Computed values

When NaFe(SeO₄)₂ in C2/m is calculated with r2SCAN+U, the electron effective mass me* along the a direction is 4.6 m_0 and the electron effective mass along b is 10 m_0.

We ran r2SCAN+rVV10 on MgZrSe₃ in P2₁/m and found that its electron effective mass along b is 0.26 m_0, its electron effective mass me* along the a direction is 3.5 m_0 and its electron effective mass perpendicular to the ab plane is 6.1 m_0.

We ran r2SCAN+rVV10 on CeH2Cl in P-3m1 and found that its effective mass of conduction electrons within the a–b plane is 7.0 m_0.

When Na₂MnGeS₄ in I4̄ is calculated with r2SCAN meta-GGA, the effective mass of conduction electrons within the a–b plane is 2.1 m_0 and the electron effective mass along [001] is 5.3 m_0.

When Rb₃Mg₂HgCl₉ in P3̄m1 is calculated with r2SCAN+rVV10, the effective mass of conduction electrons within the a–b plane is 0.38 m_0 and the electron effective mass along [001] is 0.51 m_0.

When Ruddlesden-Popper cesium tetrachlorocadmate is calculated with r2SCAN+rVV10, the effective mass of conduction electrons within the a–b plane is 0.43 m_0 and the electron effective mass along [001] is 0.92 m_0.

When RbLi₂SbI₆ in R3̄ is calculated with r2SCAN+rVV10, the effective mass of conduction electrons within the a–b plane is 3.4 m_0 and the electron effective mass along [001] is 4.0 m_0.

We ran r2SCAN+rVV10 on RuW₂Te₄ in P1 and found that its conduction-band effective mass at 18° from [11̄1] is 0.82 m_0, its conduction-band effective mass at 23° from [101̄] is 1.5 m_0 and its conduction-band effective mass at 21° from [111] is 3.0 m_0.